DFT results

GaBiO [R-3m] | GGA-PBEsol | formation energy -0.81 eV per atom
tetragonal Co5CuNi [I4mm, #107] | EAM (force field) | shear modulus (Hill average) 64.92 GPa | Young's modulus (Hill average) 172.5 GPa | elastic constant C11 284.2 GPa | elastic constant C12 76.54 GPa | elastic constant C13 144.9 GPa | elastic constant C33 209.9 GPa
tetragonal SSc2Te [P4/mmm, #123] | LDA | density of states within about 0.2 eV of the Fermi level 0.608 states/eV per atom | mean Fermi velocity 5.964 10⁵ m/s | shear modulus (Hill average) 41.79 GPa | Young's modulus (Hill average) 108.7 GPa | elastic constant C11 147.3 GPa | elastic constant C12 100.6 GPa
monoclinic Cu5MoNi [Cm, #8], lattice parameters set to CoNiCu5 values | r²SCAN | density of states within about 0.2 eV of the Fermi level 0.658 states/eV per atom
1T-nickel ditelluride | HSE12s (remark: doubtful: it includes the strain energy of another functional's geometry) | energy relative to the R-3m structure -21.30 meV/atom
tetragonal Ag2Al3CoMo2 [P4mm, #99] | EAM (force field) | elastic constant C44 47.30 GPa | Poisson's ratio (Hill average) 0.345
tetragonal Co7Ni [I4/mmm, #139], lattice parameters set to Co7Ir values | r²SCAN | calculated band gap 0.00 eV
FeCo4Ni3 [Pmm2] | r²SCAN (remark: without LO-TO splitting) | highest zone-center phonon 290 cm⁻¹
rhombohedral AgCa2Cl6Li [R3, #146], 1.5 GPa | HSE06+BSE | binding energy of the lowest direct exciton 1.327 eV | reflectance at 589 nm 9.314 % | refractive index at 589 nm 1.879
tetragonal Ni2Si3Ti [I4/mmm, #139] | LDA (remark: doubtful: it includes the strain energy of another functional's geometry) | formation energy -0.61 eV per atom
CdSnTe2 [P4/mmm] | PET-OMat-S (machine-learned potential) | volume 30.8 Å³ per atom
triclinic AsSc4Se3Te [P-1, #2], P-1 chemical order, 44% hetero-pairs | GGA-PBEsol | formation energy -1.50 eV per atom
triclinic F5O2Pd [P1, #1] | r²SCAN+D3(BJ) | density of states within about 0.2 eV of the Fermi level 0.674 states/eV per atom
La3O [R-3c] | GGA-PBEsol | volume 26.1 Å³ per atom
tetragonal AsCoPt [P4/nmm, #129], lattice parameters set to CoNiAs values | HSE | calculated band gap 0.00 eV
tetragonal Mn3PdSn4Y2 [P-4m2, #115] | GGA-PBEsol (remark: without LO-TO splitting) | highest zone-center phonon 266 cm⁻¹